{"formula": "C2TiV", "sg": "P4/mmm, no. 123", "xc": "r²SCAN", "N(E) within ~0.4 eV of EF [states/eV per atom]": 0.398}
{"formula": "PdPtW", "sg": "Imm2, no. 44", "case": "under -1.2% of biaxial strain in the (001) plane (on the ordered crystal's own axes)", "xc": "AM05", "N(E) within ~0.4 eV of EF [states/eV per atom]": 0.518}
{"formula": "CuO", "sg": "P4_2/mmc, no. 131", "case": "neutral O vacancy, 32-atom cell", "xc": "vdW-DF-C09", "N(E) within ~0.4 eV of EF [states/eV per atom]": 0.553}
{"formula": "AlCuTi2", "sg": "Pmmm, no. 47", "xc": "PBEsol", "N(E) within ~0.4 eV of EF [states/eV per atom]": 0.948}
{"formula": "GeSi", "sg": "Fm-3m, no. 225", "xc": "AM05", "N(E) within ~0.4 eV of EF [states/eV per atom]": 0.545}
{"formula": "S2ScSe2V", "sg": "P3m1, no. 156", "xc": "r²SCAN", "N(E) within ~0.4 eV of EF [states/eV per atom]": 0.318, "spin polarization around the Fermi energy [%]": 12.25, "maximum site-projected spin moment [μ_B]": 0.942}
{"formula": "delta-AuSn", "sg": "P63/mmc", "case": "neutral Sn vacancy, 32-atom cell", "xc": "r2SCAN+rVV10", "N(E) within ~0.4 eV of EF [states/eV per atom]": 0.364}
{"formula": "Au3Ge4PdSr2", "sg": "C222, no. 21", "xc": "vdW-DF-cx", "N(E) within ~0.4 eV of EF [states/eV per atom]": 0.375}
{"formula": "α-Sn", "sg": "Fd-3m", "case": "neutral Sn vacancy, 32-atom cell", "xc": "r2SCAN+D3(BJ)-ATM", "N(E) within ~0.4 eV of EF [states/eV per atom]": 0.292}
{"formula": "GeNbSi3W", "sg": "Pm, no. 6", "xc": "PBE", "N(E) within ~0.4 eV of EF [states/eV per atom]": 0.262}
{"formula": "C3W2Zr2", "sg": "R3m, no. 160", "case": "neutral native C interstitial, 28-atom cell", "xc": "r2SCAN+SOC", "N(E) within ~0.4 eV of EF [states/eV per atom]": 0.326}
{"formula": "C3GeSi4", "sg": "Amm2, no. 38", "xc": "rev-vdW-DF2", "N(E) within ~0.4 eV of EF [states/eV per atom]": 0.105}
{"formula": "Ir2O8RuW", "sg": "Cmmm, no. 65", "case": "neutral Ir vacancy, 24-atom cell", "xc": "revTPSS", "N(E) within ~0.4 eV of EF [states/eV per atom]": 0.382}
{"formula": "TiCu6Al", "sg": "Pmm2", "case": "neutral Cu vacancy (site 1 of 4), 32-atom cell", "xc": "r²SCAN", "N(E) within ~0.4 eV of EF [states/eV per atom]": 0.440}
{"formula": "Ag2Y", "sg": "I4/mmm, no. 139", "case": "La-on-Y substitution, 1 in 9", "xc": "LDA", "N(E) within ~0.4 eV of EF [states/eV per atom]": 0.403}
{"formula": "Ba2FeNbO6", "sg": "Amm2, no. 38", "case": "neutral Ba vacancy, 30-atom cell", "xc": "r2SCAN+rVV10", "remark": "not the ground state", "N(E) within ~0.4 eV of EF [states/eV per atom]": 0.030, "spin polarization around the Fermi energy [%]": 91.20, "net μ_spin per cell [μ_B]": 13, "maximum site-projected spin moment [μ_B]": 3.711}